Within VASP (PBEsol with hybrid band edges), InSe with 20% GaSe, doped with 10^16.7 cm⁻³ Cd, grown at 325 °C with anion share 0.6 is found to have a log₁₀ of the free-hole density n_h in cm⁻³ of 14.92, a base-10 logarithm of the compensating charge per cubic centimeter of 16.69, a log₁₀ solid solubility (cm⁻³) of 16.52 and a chemical-potential supersaturation of 0.0423 eV. SiC: 4H-SiC with 3 O added and 1 C removed, in charge state +2, structure 7d0d4f was studied in our DFT code (PBEsol), where its energy relative to the starting structure equals -2.18 eV.